Computed values

Crystal	Symmetry	System	Functional	Result
orthorhombic BaPdAgBiSb	#28	at 3 GPa	PBEsol	density of states within about 0.4 eV of the Fermi level 0.375 states/eV per atom
orthorhombic Zr$_{8}$Fe$_{3}$Pt	#21	+1.2% shear strain between [001] and [010]	OFR2	density of states within about 0.4 eV of the Fermi level 1.062 states/eV per atom
Sm2YMn4Sn4	No. 71	-	PBEsol+SOC	density of states within about 0.4 eV of the Fermi level 2.075 states/eV per atom; largest spin moment on one atom 5.415 μB; largest orbital moment on one atom, in size 2.127 μB
Nb5WC3N3	P3m1	-2.25% biaxial strain in the (10-10) plane	BEEF-vdW	density of states within about 0.4 eV of the Fermi level 0.376 states/eV per atom
tetragonal CoPt$_{2}$Ni$_{3}$Si$_{6}$	#99	+1% uniaxial strain along [110]	r²SCAN	density of states within about 0.4 eV of the Fermi level 0.253 states/eV per atom; energy relative to the unstrained cell 1.049 meV/atom; uniaxial stress, positive in tension 2.743 GPa
NbMo3Se7Te	P3m1	-2% biaxial strain in the (0001) plane	GFN1-xTB (tight binding)	density of states within about 0.4 eV of the Fermi level 0.383 states/eV per atom; energy relative to the unstrained cell 6.683 meV/atom; mean in-plane stress, positive in tension -2.833 GPa
C14H14N4Se6	P-1	-	r²SCAN	density of states within about 0.4 eV of the Fermi level 0.129 states/eV per atom
orthorhombic Fe$_{6}$Co$_{2}$Pt$_{3}$Ni	#38	+2.25% biaxial strain in the (100) plane	WC	density of states within about 0.4 eV of the Fermi level 0.913 states/eV per atom; spin polarisation near the Fermi level -47.07 %; largest spin moment on one atom 2.838 μB